Computed values

compound; symmetry; case; theory; remark; ⁹¹Zr anisotropic hyperfine coupling constant b (A∥ = a + 2b) [MHz]
HfZrO4 (hafnium zirconium oxide); No. 7; defect pair of N on the O site and N on the O site, polar orthorhombic phase, Hf and Zr in alternate (001) planes, charge +3, spin 1/2, on the O site with 2 Hf and 1 Zr at a mean 2.11 Å and the O site with 2 Hf and 2 Zr at a mean 2.19 Å, about C1 symmetry, nucleus: Zr with 5 O at 1.97 to 2.20 Å and 2 N at 2.26 to 2.42 Å, 2.42 Å from the atom with the most spin; PBEsol on HSE06 geometries; the isotropic part lacks core polarization; -8.00
monoclinic ZrO2; -; defect pair of Sr on the Zr site and a vacancy on the O sublattice, charge +1, spin 1/2, on the O site with 3 Zr at a mean 2.09 Å, about C1 symmetry, nucleus: Zr with 7 O at 2.02 to 2.38 Å, 2.34 Å from the atom with the most spin; PBEsol on HSE06 geometries; "this charge is never the stable one; the isotropic part lacks core polarization"; -1.16
monoclinic HfO2; P21/c; Lu on Hf's site next to Zr on Hf's site, charge 0, spin 1/2, about C1 symmetry, nucleus: Zr with 7 O at 2.01 to 2.27 Å, part of the defect, 3.8 Å from the atom with the most spin; PBEsol on HSE06 geometries; the isotropic part lacks core polarization; -0.03
beta-Ga2O3; C2/m; Li on Ga's site next to Zr on Ga's site, charge 0, spin 1/2, on the Ga site with 4 O at a mean 1.84 Å and the Ga site with 6 O at a mean 2.00 Å, about C1 symmetry, nucleus: Zr with 6 O at 1.92 to 2.29 Å, part of the defect, 4.48 Å from the atom with the most spin; DD-PBE0 on HSE06 geometries; the isotropic part lacks core polarization; -0.14
α-quartz SiO2; -; defect pair of C on the Si site and Zr on the Si site, charge +1, spin 1/2, about C1 symmetry, nucleus: Zr with 4 O at 1.90 to 2.07 Å, part of the defect, 2.98 Å from the atom with the most spin; DFT-HSE06; the isotropic part lacks core polarization; -0.08
ZrSiO4; No. 141; defect pair of La on the Zr site and N on the O site, charge +1, spin 1/2, about C1 symmetry, nucleus: Zr with 7 O at 2.04 to 2.50 Å and 1 N at 2.26 Å, 2.26 Å from the atom with the most spin; r²SCAN on HSE06 geometries; "a lower, rearranged state exists; the isotropic part lacks core polarization; in a test radical the isotropic part was over 25% off the all-electron value"; -2.38
wurtzite AlN; P63mc; Ti on Al's site next to Zr on Al's site, charge -1, spin 1/2, about Cs symmetry, nucleus: Zr with 5 N at 2.09 to 2.59 Å, part of the defect and with the most spin; PBEsol on HSE06 geometries; "hardly checked against measurements for such a metal; the ground state is unsure; the orbital term is left out, and may be large; the isotropic part lacks core polarization"; 7.91
hexagonal La2O3; P-3m1; Zr on La's site, charge 0, spin 1/2, about Cs symmetry, nucleus: Zr with 5 O at 2.06 to 2.17 Å, part of the defect and with the most spin; DD-PBE0 on HSE06 geometries; "hardly checked against measurements for such a metal; this charge is never the stable one; the orbital term is left out, and may be large; the isotropic part lacks core polarization"; -6.98